Computed values

1. Co₃Ba₃O₈ in P2₁/m, #11: r2SCAN+U V/N 14 Å^3/atom
2. Hf₃Se₂S₄ in P3m1, #156: r2SCAN+rVV10 V/N 23 Å^3/atom